a-InGaZnO (In:Ga:Zn = 10:1:1), O atom (bonded to 4 In at 2.12 to 2.27 Å), pristine, quenched model 5 by r²SCAN (remark: such values missed their lab check; a learned potential made the glass; the sign means little, as η is near 1) => ¹⁷O NMR quadrupolar coupling parameter C_Q 3.15 MHz, electric field gradient asymmetry parameter 0.92
amorphous Ga-Zn oxide (Ga:Zn = 1:1), O atom (bonded to 3 Ga at 1.86 to 1.90 Å), defect-free, quenched sample 6 by HSE06 on r²SCAN geometries (remark: such values missed their lab check; a learned potential made the glass) => ¹⁷O NMR quadrupolar coupling parameter C_Q 5.90 MHz
amorphous In-Ga-Zn oxide (In:Ga:Zn = 1:2:1), O atom (bonded to 1 In and 3 Zn at 1.96 to 2.08 Å), defect-free, quenched sample 5 by r²SCAN (remark: such values missed their lab check; a learned potential made the glass) => ¹⁷O NMR quadrupolar coupling parameter C_Q -2.43 MHz, electric field gradient asymmetry parameter 0.85
non-crystalline In-Ga oxide of metal composition In:Ga = 1:5, O atom (bonded to 1 In and 2 Ga; 3.15 Å from the defect) at an O vacancy holding one H (charge +1; as H on metal; the missing O was bonded to 3 Ga; nearest metals Ga at 1.8 Å, Ga at 1.9 Å, Ga at 2.2 Å, Ga at 3.6 Å and Ga at 3.8 Å) by LAK on r²SCAN geometries (remark: such values missed their lab check; a learned potential made the glass) => ¹⁷O NMR quadrupolar coupling parameter C_Q 5.11 MHz
a-InGaZnO (In:Ga:Zn = 2:1:1), O atom (bonded to 2 In and 2 Zn; 3.37 Å from the defect) at interstitial H (charge +1; as a hydroxyl; nearest metals Zn at 2.5 Å, In at 2.6 Å, Zn at 2.7 Å, Ga at 2.9 Å and Zn at 2.9 Å) by LAK on r²SCAN geometries (remark: such values missed their lab check; a learned potential made the glass; includes a lasting rearrangement of the glass) => ¹⁷O NMR quadrupolar coupling parameter C_Q -1.81 MHz
amorphous In2O3, O atom (bonded to 3 In; 3.80 Å from the defect) at an O vacancy with one H 2.5 Å away (charge -1; as H on metal; the missing O was bonded to 3 In; the metals nearest to the vacant site are In at 1.7 Å, In at 2.0 Å, In at 2.5 Å, In at 3.3 Å and In at 4.0 Å) by HSE06 on r²SCAN geometries (remark: such values missed their lab check; a learned potential made the glass; it may ionize in a larger cell; metals trap two of the electrons, and in HSE06 such forms are almost never as stable as charge +1) => ¹⁷O NMR quadrupolar coupling parameter C_Q 4.65 MHz
amorphous In-Zn oxide (In:Zn = 1:5), O atom (bonded to 4 Zn; 2.91 Å from the defect) at an O vacancy holding one H (charge +1; as H on metal; the missing O was bonded to 2 In and 2 Zn; nearest metals Zn at 2.0 Å, In at 2.2 Å, Zn at 2.3 Å, In at 2.4 Å and In at 2.8 Å) by HSE06 on r²SCAN geometries (remark: such values missed their lab check; a learned potential made the glass) => ¹⁷O NMR quadrupolar coupling parameter C_Q 3.96 MHz
non-crystalline Ga-Zn oxide of metal composition Ga:Zn = 1:5, O atom (bonded to 1 Ga and 3 Zn; 2.95 Å from the defect) at interstitial H (charge +1; as a hydroxyl; nearest metals Zn at 2.3 Å, Zn at 2.3 Å, Zn at 2.5 Å, Zn at 2.6 Å and Zn at 2.6 Å) by r²SCAN (remark: such values missed their lab check; a learned potential made the glass) => ¹⁷O NMR quadrupolar coupling parameter C_Q 3.97 MHz, electric field gradient asymmetry parameter 0.79
amorphous Ga2O3, O atom (bonded to 3 Ga; 2.89 Å from the defect) at an O vacancy (charge +2; the missing O was bonded to 3 Ga; nearest metals Ga at 2.3 Å, Ga at 2.3 Å, Ga at 2.5 Å, Ga at 3.1 Å and Ga at 3.1 Å) by HSE06 on r²SCAN geometries (remark: such values missed their lab check; a learned potential made the glass) => ¹⁷O NMR quadrupolar coupling parameter C_Q 5.88 MHz
a-InGaZnO (In:Ga:Zn = 3:1:1), O atom (bonded to 2 In and 2 Zn; 3.83 Å from the defect) at interstitial H (charge +1; as a hydroxyl; nearest metals In at 2.4 Å, Zn at 2.5 Å, Zn at 2.6 Å, In at 2.6 Å and In at 2.6 Å) by HSE06 on r²SCAN geometries (remark: such values missed their lab check; a learned potential made the glass) => ¹⁷O NMR quadrupolar coupling parameter C_Q 2.49 MHz
a-InGaZnO (In:Ga:Zn = 4:1:1), O atom (bonded to 2 In and 1 Ga; 2.68 Å from the defect) at interstitial H (charge -1; as H on metal; nearest metals Ga at 1.6 Å, Zn at 1.8 Å, In at 2.5 Å, Zn at 2.7 Å and Ga at 3.1 Å) by LAK on r²SCAN geometries (remark: such values missed their lab check; a learned potential made the glass; usually not the lowest form at this charge; includes a lasting rearrangement of the glass) => ¹⁷O NMR quadrupolar coupling parameter C_Q 5.27 MHz
amorphous In-Ga-Zn oxide (In:Ga:Zn = 3:2:1), O atom (bonded to 3 In and 1 Zn; 3.81 Å from the defect) at an O vacancy with one H 3.5 Å away (charge -1; as H on metal; the missing O was bonded to 1 Ga and 3 Zn; the metals nearest to the vacant site are Zn at 1.5 Å, Ga at 1.7 Å, Zn at 2.0 Å, In at 3.3 Å and Ga at 3.5 Å) by r²SCAN (remark: such values missed their lab check; a learned potential made the glass; metals trap two of the electrons, and in HSE06 such forms are almost never as stable as charge +1) => ¹⁷O NMR quadrupolar coupling parameter C_Q 3.44 MHz, electric field gradient asymmetry parameter 0.84